When tetragonal Rb<sub>2</sub>KAcF<sub>8</sub> in I-4m2 is calculated with r²SCAN, the energy of formation is -2.92 eV per atom.
When Na4ErY3Se8 in R-3m is calculated with HSE06 (remark: 4f levels left out), the theoretical band gap is 2.66 eV.